Simulation summary

rev-vdW-DF2 predicts that Cu(111)-adsorbed SiH₂OCH(CH₂N(CH₃)₂)(CH₃) has a longest Si-H bond length in the adsorbate of 1.57 Å.
DFT-r2SCAN gives molybdenum (110) surface (bcc) with one chemisorbed or physisorbed aluminum atom per cell (periodic surface cell of 112 Å²) a mean length of the Mo–Al bonds joining the added atoms to the substrate of 2.72 Å.